Computed values

Crystal & Symmetry & System & Theory & Remark & Result \\
\hline
trigonal HfSi3C4 & P3m1 & 10 GPa & GFN1-xTB (tight binding) & - & average electron effective mass 3.23 m_0 \\
orthorhombic Ti2Au3In3 & Amm2 & 6 GPa & DFT-PBEsol & - & volume per atom 17.5 A^3/atom \\
tetragonal ordered Ba0.5Sr0.5HfO3 & P4/mmm & ε_biax = +2% in the (100) plane & DFT-PBEsol & - & volume per atom 14.5 A^3/atom \\
monoclinic Ti3NiSi4 & Pm & ε_biax = +2% in the (001) plane & DFT-PBE & - & near-Fermi-level density of states (DOS, window half-width ≈ 0.2 eV) 0.494 states/eV per atom; energy relative to the unstrained structure 3.967 meV per atom; ⟨σ∥⟩ (tension positive) 2.125 GPa \\
ε-FeSi & P213 & - & DFT (LDA) & - & lowest ω_opt(Γ) (< 0 if imaginary) 216.0 cm-1 \\
orthorhombic Pt2HgV2O8 & Fddd & - & PBE+U & - & volume per atom 14.5 A^3/atom \\
orthorhombic Fe2PtNi & Pmmm & uniaxial strain ε = -1.2% along [010] & DFT-PBEsol & - & volume per atom 12.1 A^3/atom \\
hexagonal MoSiC2 & P63mc & - & DFT-PBE & - & length of lattice vector a 3.114 Å; lattice parameter c 11.18 Å; D_calc 5.237 g/cm^3; mean nearest-neighbour (NN) spacing 1.937 Å; d_min(Si–first shell) 1.885 Å; largest Si–ligand distance in the first coordination shell 1.955 Å \\
trigonal Hf2TiSe6 & P-3m1 & - & optB88-vdW & doubtful: so small a gap may close between the k-points & computed band gap 0.03 eV \\
monoclinic As2S3 & C2/m & - & PET-OMAD-S+D3(BJ) (machine-learned potential) & - & lowest ω_opt(Γ) (< 0 if imaginary) 67.90 cm-1 \\
Hf3Te4 & R-3m & -0.75% biaxial strain in the (0001) plane & PBE+D3(BJ) & - & lattice strain Δd/d0 of the (0001) planes 0.353 % \\
trigonal ScInGaN3 & P3m1 & ε_biax = -0.8% in the (10-10) plane & SCAN & doubtful & hole effective mass (harmonic mean over directions) 0.652 m_0 \\